Relaxed structures from a DFT study of Si on Y's site next to Si on Y's site in Y2O3 (Ia-3); on the Y site with 6 O at a mean 2.28 Å and the Y site with 6 O at a mean 2.28 Å

They can include metastable forms, forms that only their symmetry keeps from distorting, and reference structures, such as a clean host or a free molecule. Many lattices were held, and may come from another functional. Learned potentials proposed many of the starting structures, and made any amorphous part.

A supercell with the defect (96 O, 2 Si and 62 Y atoms, charge +1, net moment 1 μB), relaxed in HSE06:
160
Lattice="0 -10.6089 -10.6089 -10.6089 10.6089 0 10.6089 0 -10.6089" pbc="T T T"
Y 5.324 -5.299 -21.168
O 6.797 -6.66 -20.18
O 9.527 -9.13 -19.824
O 1.133 -0.914 -19.413
Y 7.639 -5.309 -18.555
Y -2.289 0.001 -18.597
Y 0.044 2.623 -18.264
Y 5.312 -2.711 -18.191
O 9.244 -6.332 -17.389
O 3.953 -4.283 -17.376
O 6.372 -6.791 -17.286
O 1.062 -3.827 -17.3
O -1.089 -1.508 -17.271
O 1.396 1.079 -17.322
O 3.817 -1.401 -17.069
O 6.793 -3.906 -16.953
O -1.488 1.38 -16.95
Y 7.974 -7.616 -15.914
Y 5.321 -5.316 -15.886
Y 2.65 -2.999 -15.915
Y -2.663 -2.318 -15.911
Y -0.008 0.004 -15.913
Y 2.652 2.311 -15.903
O 3.82 -6.709 -14.865
O -1.491 -3.923 -14.873
O 1.496 -1.385 -14.878
O -3.898 1.375 -14.866
O 9.177 -3.887 -14.827
O 4.26 -3.822 -14.53
O -4.279 -1.504 -14.538
O 6.405 -1.49 -14.535
O 1.037 1.485 -14.51
O -1.037 3.839 -14.528
O 3.675 -9.633 -14.374
O 6.687 -6.365 -14.393
O 1.38 -4.275 -14.412
O -1.4 -1.042 -14.412
O 3.934 1.042 -14.424
Y 5.27 -7.942 -13.601
Y -0.009 -2.651 -13.615
Y -2.324 -5.307 -13.254
Y -3.029 -0.004 -13.273
Y 2.302 0.003 -13.263
Y -2.291 5.333 -13.266
Y 2.995 -5.327 -13.244
Y 7.663 -0.008 -13.244
Y 0.032 -8.012 -13.004
Y 5.315 -2.652 -12.918
Y -5.35 -2.607 -12.941
Y -0.007 2.653 -12.915
O -6.661 -0.786 -12.536
O 1.835 -9.706 -12.304
O 1.4 -6.473 -12.084
O 6.691 -4.26 -12.094
O -4.007 -4.239 -12.097
O 3.929 -1.045 -12.108
O -1.413 1.057 -12.114
O 1.381 4.283 -12.122
O 4.268 -6.807 -11.978
O -1.075 -3.804 -11.998
O 1.037 -1.478 -12.001
O -4.316 1.469 -12.003
O 6.389 1.487 -12.002
O 4.259 3.898 -11.98
O -1.021 6.837 -11.986
O -1.487 -6.683 -11.665
O 3.813 -3.936 -11.655
O -3.901 -1.379 -11.651
O 6.8 -1.378 -11.661
O 1.484 1.401 -11.644
O -1.475 3.953 -11.633
Y -5.421 0.016 -10.73
Y -0.005 -5.314 -10.623
Y -2.663 -2.986 -10.618
Y 2.653 -2.298 -10.623
Y -10.395 -0.017 -10.553
Y -0.004 0.007 -10.621
Y 5.32 0.005 -10.62
Y -2.679 2.288 -10.619
Y 8.014 2.29 -10.616
Y 2.657 3.02 -10.607
Y -5.308 5.289 -10.613
Y -0.004 5.317 -10.641
Y -2.645 7.625 -10.599
Si 2.627 7.877 -10.568
Y 2.628 -7.661 -10.548
O -6.895 -1.805 -9.681
O 1.487 -3.901 -9.569
O -1.493 -1.377 -9.582
O -6.769 1.324 -9.576
O 3.824 1.4 -9.58
O -3.824 3.899 -9.561
O 1.751 6.814 -9.599
O -1.489 9.227 -9.589
O 1.037 -6.704 -9.209
O -4.27 -3.779 -9.22
O 4.267 -1.488 -9.237
O -3.97 0.969 -9.182
O -1.069 1.505 -9.243
O 1.055 3.885 -9.248
O -4.252 6.781 -9.223
O -1.386 -4.248 -9.132
O 1.381 -1.031 -9.146
O 6.68 1.046 -9.124
O -6.711 4.213 -9.119
O 3.939 4.262 -9.108
O -1.336 6.326 -9.136
Y 0.01 -2.635 -8.314
Y -5.305 2.608 -8.305
Y 5.326 2.643 -8.298
Y -0.024 7.997 -8.26
Y 2.298 -5.284 -7.953
Y -7.744 0.016 -7.995
Y -2.318 -0.014 -7.975
Y 3.002 0.011 -7.99
Y -2.992 5.288 -7.964
Y 2.346 5.315 -7.935
Y -0.01 2.668 -7.635
Y -5.297 7.953 -7.624
O 1.378 1.035 -6.861
O -3.935 -1.07 -6.821
O -1.379 4.25 -6.789
O -3.96 9.57 -6.789
O 1.075 -3.749 -6.652
O -1.023 -1.465 -6.678
O -6.354 1.485 -6.682
O 4.268 1.484 -6.671
O -4.258 3.802 -6.69
O -6.69 6.379 -6.747
O -1.5 1.37 -6.366
O 1.497 3.951 -6.403
O -3.819 6.672 -6.357
O 3.776 -1.371 -6.348
O -9.104 3.959 -6.336
Y 2.589 2.342 -5.351
Y 0.007 -5.273 -5.302
Y -2.588 -2.3 -5.28
Y -5.303 -0.004 -5.326
Y 5.288 -0.024 -5.335
Y -0.001 0.107 -5.293
Y -2.648 2.996 -5.295
Y -5.294 5.281 -5.306
Y -0.005 5.292 -5.294
Y -7.889 7.626 -5.287
O -3.801 1.364 -4.258
O 0.813 1.794 -4.234
O -6.81 3.94 -4.228
O -1.097 3.857 -3.895
O -6.342 6.773 -3.89
O -1.241 -1.054 -3.765
O -3.942 4.249 -3.815
O -9.204 6.475 -3.795
O 1.858 -1.057 -3.731
Y -5.294 2.646 -2.99
Y 0.147 -2.599 -2.819
Si 2.738 -0.003 -2.751
Y -7.626 5.312 -2.66
O -1.273 1.015 -1.465
O -6.999 6.881 -0.92
O -9.157 8.59 -0.88
